First-principles data

With RPBE, we obtain for a dangling bond on a Ga atom back-bonded to two As and one O, near the interface between Al2O3 and In0.5Ga0.5As(001) terminated by cations (0.5 Å into the In0.5Ga0.5As from interface 1, the upper cation-terminated (001) face of In0.5Ga0.5As against Al2O3, total charge 0, reaction: among the atoms of Ga• + HCl, a step that breaks As-In, In-O, O-Al and Cl-H and forms In-O, In-Cl, Ga-H and Al-O) (remark: one path at one site in one model; an end point may not be fully relaxed; the reactants have a lower arrangement; not checked against measurements) a formation energy of the initial state from the neutral dangling bond and gas-phase HCl of 0.73 eV. Calculations on the reaction Na-O + NH3 → Na-NH2 + H-O of one molecule with one Na-O bond in amorphous Na2Si2O5 (at one 2.2 Å bond picked for a low transition state and for a low product, with the attacked Na bonded to 3 O, and the leaving O to 1 Si and 2 Na at angles of 87° and 145° to the bond) with r2SCAN+rVV10 (remark: barely checked against measurements; a learned potential made the glass; other bonds change too; probably about 0.2 eV too low, to judge by coupled cluster on molecules; the search is unsure in glasses with a metal) yield a ΔE‡ relative to the molecule's lowest minimum beside the bond of 0.98 eV. With binary-encounter-Bethe (BEB) theory on Hartree-Fock orbitals with an ωB97M-V threshold, we obtain for gaseous Co(CO)2(NO)(thf) (name: dicarbonyl(nitrosyl)(tetrahydrofuran)cobalt) (remark: not checked against measurements; its ionization threshold is unsure; Hartree-Fock's electronic state differs from DFT's, so it's rougher; spin-contaminated) a Maxwellian electron-impact ionization rate coefficient at T_e = 2 eV of 6.6e-16 m³/s, a Maxwellian electron-impact ionization rate coefficient at T_e = 3 eV of 3.8e-15 m³/s, a Maxwellian electron-impact ionization rate coefficient at T_e = 5 eV of 2.2e-14 m³/s and a Maxwellian electron-impact ionization rate coefficient at T_e = 10 eV of 1.2e-13 m³/s. Calculations on an O atom (bonded to 2 In and 1 Zn; 2.50 Å from the defect) at interstitial H (charge +1; as a hydroxyl; nearest metals Zn at 2.3 Å, Ga at 2.5 Å, In at 2.6 Å, In at 3.4 Å and In at 3.4 Å) in amorphous In-Ga-Zn oxide (In:Ga:Zn = 4:1:1) with r2SCAN (remark: not checked against measurements; a learned potential made the glass; includes a lasting rearrangement of the glass; without the cell's charged background, about 0.2 eV higher per unit of positive charge; with the core hole its sign may differ) yield a ΔE_B(O 1s, initial state) with respect to the pristine-film O average of -0.02 eV and an O 1s binding energy shift without final-state effects, relative to the same atom in the absence of the defect of -0.01 eV. With r2SCAN, we obtain for the N(O)-P(Ge) associate in quartz-type GeO2 (charge 0, C1 symmetry, local vibrational mode: the 3rd highest of 7, shared by the defect's P and N, in a phonon gap) an inclination to the c axis of the motion of the nitrogen atom in the defect of 82 °. With r2SCAN, we obtain for Cr diffusion by exchange with a vacancy in Ni2Al3 in P-3m1, trigonal (substituting for Al, as a complex with a vacant Al site) (remark: this method missed its lab check; an upper bound) an activation energy of diffusion at a fixed vacancy concentration of 0.71 eV. With RPBE on rescaled r2SCAN geometries, we obtain for a freestanding [0001]-oriented nanowire, 1.09 nm in diameter, of Cu2Al3 in P-3m1, trigonal (32-atom Al19Cu13 repeat unit) (remark: this method missed its lab check on elements' work functions) a work function Φ of 4.32 eV. Calculations on the band of the bend of CH bonded to two C and Ru (mixed with the C-C stretch of CH bonded to two C and Ru; the highest in wavenumber of 3 such; 2 modes per cell) at the reacting site before the step O-H* + O-Ru(EtCp)* → (O)2Ru* + EtCpH (earlier: Ru(EtCp)(dmpd) binds at O-H and loses dmpd as Hdmpd; dmpd = 2,4-dimethylpentadienyl) on amorphous SiO2 with a surface OH density of 4.1 nm⁻² (cell area 1.5 nm²) with PBEsol (remark: such values missed their lab check in r2SCAN+rVV10; one small patch, and a learned potential made the glass) yield an intensity-weighted average harmonic wavenumber of 1193 cm⁻¹. With LAK on r2SCAN geometries, we obtain for an O atom (bonded to 1 Ga and 2 Zn; 1.90 Å from the defect) at interstitial H (charge -1; as a hydroxyl; nearest metals Ga at 2.5 Å, Zn at 2.6 Å, Zn at 2.6 Å, Zn at 2.9 Å and Ga at 2.9 Å) in amorphous In-Ga-Zn oxide (In:Ga:Zn = 1:1:4) (remark: such values missed their lab check; a learned potential made the glass; it may ionize in a larger cell; metals trap two of the electrons, and in HSE06 such forms are almost never as stable as charge +1) a ¹⁷O C_Q of 2.90 MHz. With r2SCAN+rVV10, we obtain for rock salt AlN with In on 4.17% of the cation sites and Gd on 4.17% of the cation sites (stress-free, one quasi-random Al44In2Gd2N48 cell) a Bader charge of Al (average) of 2.54 e, a Bader charge of Gd (average) of 1.88 e, a Bader charge of In (average) of 1.73 e and a Bader charge of N (average) of -2.47 e. With r2SCAN ΔSCF on HSE06 geometries, we obtain for an added F atom (bonded to 1 Ga at 1.78 Å; 0.9 Å into the amorphous SiO2 from the interface at the Ga face (0001) of GaN) at a Ga dangling bond (backed by three N) with added F (charge 0; at the interface at the Ga face (0001) of GaN) in a stack of SiO2 on polar-face GaN (remark: atoms' shifts narrowly missed their lab check; one small model of the interface) a F 1s core-level energy below the GaN valence band maximum, with one-point calibration to experiment of 682.31 eV. Calculations on Mg(Al) in ordered Ga0.25Al0.75P in P-43m, cubic (chemically ordered alloy) with r2SCAN (remark: this charge state isn't settled) yield a nearest-neighbor Mg-P distance (charge state 0) of 2.46 Å and a Mg off-site displacement, q = 0 of 0.02 Å. With r2SCAN, we obtain for TaC in Fm-3m, cubic (tensile axis ∥ [111], all other σ_ij = 0) (remark: past the first instability in r2SCAN) a shortest Ta–C bond length at peak stress among bonds present in the unstrained crystal of 2.4 Å and a largest separation of initially neighbouring tantalum and carbon atoms at the highest stress reached of 2.40 Å. Calculations on the Hf(Y)-H(i) associate in C-type Y2O3 (charge -1, C1 symmetry, local vibrational mode: the highest of 3) with r2SCAN yield a mode kinetic energy fraction on the defect H of 0.98 and a displacement angle θ relative to ⟨110⟩ (defect H) of 8 °. With r2SCAN+rVV10, we obtain for a 4-atom Sb cluster on hydroxylated monoclinic HfO2(-111), with 2.3 terminal OH and 2.3 bridging OH per nm² (lowest-energy 3D or upright configuration) a shortest intracluster Sb–Sb distance of 2.81 Å, a shortest adsorbate–O(surface) distance of 3.05 Å, a Σq_Bader over the cluster atoms of 0.11 e, a cluster net spin magnetic moment from Hirshfeld analysis of 0.0 Bohr magnetons and an adhesion energy of the cluster to the support, without cluster relaxation energy (positive = attractive) of 0.82 eV. With r2SCAN+rVV10, we obtain for the band of the skeletal bend at CH bonded to two C and Co (mixed with the bend of CH bonded to two C and Co; the higher in wavenumber of 2 such; one mode per cell) at the reacting site after the step CoCp(CO)2 → Co(C5H5)(CO)* + CO* on bare Ir(111) (1.0 nm² cell) (remark: the product may have lower forms) a relative contribution of the named vibration to the band of 43 %. With PBEsol, we obtain for the band of the symmetric Mo-F stretch of F bonded to Mo (one mode per cell) at the reacting site before the step O-H* + (O)2MoF4* → (O)3MoF3* + HF (earlier: MoF6 binds at O-H and loses F as HF, then the grafted group loses F as HF to another O-H) on hydroxylated α-Al2O3(0001) (15.3 bridging OH/nm²) (cell area 1.4 nm²) (remark: not checked against measurements; less sure, as it couples to atoms that were held; rough, from few k-points) an infrared band strength per cell, summed over the two in-plane axes of 54 km/mol. Calculations on H interstitial near the o-HfO2(100)/a-SiO2 interface (depth of 2.8 Å in amorphous SiO2 from interface 2, 1 O neighbor(s) in charge state +1, 1 Hf and 1 Si neighbor(s) in charge state -1) with HISS (remark: one site in one model; its depth differs with its charge; the same calculation in HSE06 missed its lab check) yield a thermodynamic transition level (+1/-1) with respect to the valence band maximum of orthorhombic HfO2 of 5.02 eV. Calculations on the reactant complex of the gas-phase abstraction Ru(C2H5)Cp(CO)2 + F → Ru(C2H4)Cp(CO)2 + HF (doublet state) with PBE0-D3(BJ)//ωB97X-D3(BJ) (remark: not checked against measurements) yield an enthalpy relative to the separated reactants at 298 K of -154.6 kJ/mol. With r2SCAN+rVV10, we obtain for a bilayer of GaSe-type GaInS2 (S-Ga-In-S from the bottom) on GaSe-type GaInS2 (S-In-Ga-S from the bottom) in AbbA BccB stacking (bottom-up stacking notation, uppercase anions) (remark: not checked against measurements) a VB maximum position w.r.t. the vacuum above the slab (at 0.14 of the Γ→K segment) of -6.542 eV, a VBM weight on layer 1 from the bottom of 50 %, a VBM weight on layer 2 from the bottom of 50 %, a conduction band edge at Γ with respect to the vacuum level above the slab of -4.527 eV, a share of the CBM partial charge density in layer 1 from the bottom of 48 % and a share of the CBM partial charge density in layer 2 from the bottom of 52 %. Calculations on the aqueous cleavage of the Si-N bond of Si(NH2)3-NH2 (a cluster model of silicon nitride) by acid hydrolysis with H3O⁺ (2 further explicit waters, etchant at 1 mol/L, associative path) with ωB97M-V/SMD//B3LYP-D4 (remark: this method missed its lab check) yield an electronic energy of the entrance-channel complex relative to the separated-reactant asymptote of -97.6 kJ/mol, an electronic energy change from the separated reactants to the first transition state (forming the Si-O bond) of -85.4 kJ/mol, a relative electronic energy of the first intermediate (adduct, separated reactants = 0) of -103.4 kJ/mol, a TS2 electronic energy (3 × H transfer, vs. free reactants) of -79.6 kJ/mol, an electronic energy change on forming the second intermediate (an adduct) from the isolated reactants of -180.1 kJ/mol and an electronic energy of the third transition state (Si–N bond breaking) with respect to the separated reactants of -129.4 kJ/mol. Calculations on ethyl mercaptan adsorbed on the clean (0001) surface of rhenium (coverage 0.95 per nm², reacted: split into C2H5S (on Re) and H (on Re), 1 S-H bond opened) with rev-vdW-DF2 (remark: the same calculation in r2SCAN+rVV10 missed its lab check; other products may be lower) yield a reaction energy for chemisorption from the gas, with reaction at the surface (negative = exothermic) of -2.89 eV. Calculations on an O atom (bonded to 1 In and 2 Ga; 3.87 Å from the defect) at an O vacancy holding one H (charge -1; as H on metal; the missing O was bonded to 1 In and 2 Ga; nearest metals Ga at 1.7 Å, In at 1.8 Å, Ga at 2.2 Å, Ga at 3.2 Å and Ga at 3.3 Å) in a-InGaO (In:Ga = 1:5) with LAK on r2SCAN geometries (remark: such values missed their lab check; a learned potential made the glass; metals trap two of the electrons, and in HSE06 such forms are almost never as stable as charge +1; the sign means little, as η is near 1) yield a ¹⁷O C_Q of -4.80 MHz. Calculations on the ligand transfer F* + SiHCl(CH3)2 → H* + SiFCl(CH3)2, which hands H to a top Al atom (originally bonded to 6 F) on α-AlF3(01-12) at its sixfold site (1.92 nm² cell) with ωB97M-V//r2SCAN+rVV10 (remark: r2SCAN+rVV10 missed its lab check on barriers; a higher saddle may lie on the way; a lower path may exist; the barrier may be largely the molecule's release from another site) yield an activation barrier relative to the adsorbed state of 1.07 eV, a transition-state energy relative to the separated reactants of -0.03 eV, an E_a,rev (from the adsorbed products) of 0.95 eV and an overall activation barrier including product desorption (maximum energy increase from any state to a subsequent one) of 1.57 eV.